Within PET-OMAD-S (machine-learned potential), the (110) surface of BeGeN2 (I-42d) (4.4 Å film) is found to have a surface energy γ of 2.29 J/m2.
Within r2SCAN, the (11-20) surface of Co2AgAl (P-6m2) (4.0 Å film) is found to have a surface energy γ of 1.59 J/m2.
The (11-20) surface of Al2BPAs2 (P3m1) (9.4 Å film) was studied in HISS+SOC (remark: doubtful: it includes the strain energy of another functional's geometry), where its surface energy γ equals 0.52 J/m2.
Co$_{6}$Cu (0 0 1) (C2/m) (film 7.3 angstroms in thickness) was studied in PBEsol+SOC, where its surface energy γ equals 2.98 J/m2.
Within HSE06, the (100) surface of La3Bi2Te (Immm) (9.2 Å film) (remark: doubtful: it includes the strain energy of another functional's geometry) is found to have a surface energy γ of 0.88 J/m2.
Within SevenNet-0 (machine-learned potential), the (11-20) surface of YTlSSe (P63mc) (8.0 Å film) is found to have a surface energy γ of 0.51 J/m2.
Within PBEsol, Zr$_{3}$CoAl$_{3}$Sn$_{2}$ (10$\bar{1}$0) (P$\bar{6}$2m) (film 6.0 angstroms in thickness) is found to have a surface energy γ of 1.21 J/m2.
Within PBEsol, Sc$_{4}$WRu$_{5}$ (1 1 0) (P4/mmm) (film 8.9 angstroms in thickness) is found to have a surface energy γ of 2.26 J/m2.
Within LDA, CaMg$_{5}$Cu$_{2}$ (1 0 0) (Immm) (film 10.2 angstroms in thickness) is found to have a surface energy γ of 0.91 J/m2.
Within LDA, YTi$_{2}$Ir$_{2}$ (1 0 0) (I4/mmm) (film 8.4 angstroms in thickness) (remark: doubtful: it includes the strain energy of another functional's geometry) is found to have a surface energy γ of 2.00 J/m2.
Within MS1, the (001) surface of Ru2CuAl3 (Pmma) (12.6 Å film) (remark: doubtful: it includes the strain energy of another functional's geometry) is found to have a surface energy γ of 1.53 J/m2.
Within LDA, the (110) surface of Pd7Al3 (C2/m) (15.4 Å film) (remark: doubtful: it includes the strain energy of another functional's geometry) is found to have a surface energy γ of 2.18 J/m2.
Within PBEsol, Li$_{2}$BaSiTe$_{4}$ (1 0 0) (I$\bar{4}$2m) (film 11.2 angstroms in thickness) is found to have a surface energy γ of 0.33 J/m2.
Within HSE06, CrIr (1 0 0) (Pmma) (film 10.4 angstroms in thickness) (remark: doubtful: it includes the strain energy of another functional's geometry) is found to have a surface energy γ of 2.72 J/m2.
Within PBEsol, LaTi$_{2}$Ga$_{4}$ (1 0 1) (I4/mmm) (film 12.7 angstroms in thickness) is found to have a surface energy γ of 1.41 J/m2.
La$_{3}$BiSe$_{2}$ (10$\bar{1}$0) (P$\bar{3}$m1) (film 7.6 angstroms in thickness) was studied in SevenNet-l3i5 (machine-learned potential), where its surface energy γ equals 0.79 J/m2.
Within optB88-vdW, Hf$_{2}$Zn$_{2}$Ga (1 0 0) (Cmmm) (film 10.5 angstroms in thickness) (remark: doubtful: it includes the strain energy of another functional's geometry) is found to have a surface energy γ of 1.88 J/m2.
RhCoCuAl$_{3}$ (0 1 0) (Amm2) (film 6.2 angstroms in thickness) was studied in PBEsol, where its surface energy γ equals 1.69 J/m2.
Within r2SCAN, SrZn$_{2}$InGa (1 0 0) (Imm2) (film 8.7 angstroms in thickness) is found to have a surface energy γ of 0.90 J/m2.
L10 FeNi (1 1 0) (film 3.5 angstroms in thickness) was studied in MEAM (force field), where its surface energy γ equals 2.06 J/m2.
Within N12, the (110) surface of Cu4As (I4/m) (4.1 Å film) is found to have a surface energy γ of 1.64 J/m2.
Within PBEsol+D3, Ag$_{2}$CdGeSeTe$_{3}$ (0 1 0) (Cm) (film 13.3 angstroms in thickness) (remark: doubtful: it includes the strain energy of another functional's geometry) is found to have a surface energy γ of 0.59 J/m2.
V$_{3}$PdCu (1 1 0) (I4mm) (film 4.2 angstroms in thickness) was studied in PBEsol, where its surface energy γ equals 2.30 J/m2.
Ta$_{2}$RuCoSi$_{2}$ (11$\bar{2}$0) (R$\bar{3}$m) (film 5.9 angstroms in thickness) was studied in PET-OMat-S (machine-learned potential), where its surface energy γ equals 2.02 J/m2.
Within PBEsol, the (11-20) surface of RuNi (P3m1) (3.9 Å film) is found to have a surface energy γ of 3.07 J/m2.
KRhSe$_{2}$ (11$\bar{2}$0) (P$\bar{3}$m1) (film 9.6 angstroms in thickness) was studied in LDA (remark: doubtful: it includes the strain energy of another functional's geometry), where its surface energy γ equals 0.83 J/m2.
MoGe$_{2}$O$_{6}$ (0 0 1) (C2/c) (film 5.3 angstroms in thickness) was studied in r2SCAN, where its surface energy γ equals 0.47 J/m2.
Sc$_{3}$SiSe$_{2}$ (0 1 0) (C2/c) (film 11.4 angstroms in thickness) was studied in TM (remark: doubtful: it includes the strain energy of another functional's geometry), where its surface energy γ equals 1.69 J/m2.
The (001) surface of RuPt2 (I4/mmm) (5.8 Å film) was studied in HSE06 (remark: doubtful: it includes the strain energy of another functional's geometry), where its surface energy γ equals 1.84 J/m2.
Ca$_{3}$Mg$_{2}$In$_{2}$ (1 0 0) (Immm) (film 9.3 angstroms in thickness) was studied in r2SCAN, where its surface energy γ equals 0.64 J/m2.
Ti$_{3}$Mo$_{2}$Al (1 1 0) (P4/mmm) (film 9.1 angstroms in thickness) was studied in PET-OMat-S (machine-learned potential), where its surface energy γ equals 1.94 J/m2.
Within HISS, Cr$_{3}$B$_{2}$ (1 0 1) (P4/mbm) (film 7.6 angstroms in thickness) (remark: doubtful: it includes the strain energy of another functional's geometry) is found to have a surface energy γ of 4.14 J/m2.